First-principles data

compound & system & functional & remark & binding energy relative to ½ B2H6 (negative = more stable than ½ B2H6) [eV] \\
\hline
BH3 on clean Si(100)-p(2×2) with buckled dimers & non-dissociative adsorption, θ = 0.85 nm⁻² & r2SCAN+rVV10 & this method missed its lab check; partly dissociated, with a bond stretched by over 18% & -1.12 \\